DFT results

Q: What does PBEsol on r2SCAN geometries give for the W primary knock-on atom (PKA) in tungsten diselenide (2H polytype, bonded to 6 Se, 150-atom cell at 0 K, at r2SCAN+rVV10's lattice, kicked along [-1 0.52 0.48 0.11], 36° from pointing at a bonded neighbour, on a line that passes 0.9 Å from the W atom 3.2 Å ahead, one trajectory after a recoil of 51.4 eV) (remark: not checked against measurements)?
A: The maximum potential energy along the trajectory relative to the perfect crystal is 36.25 eV.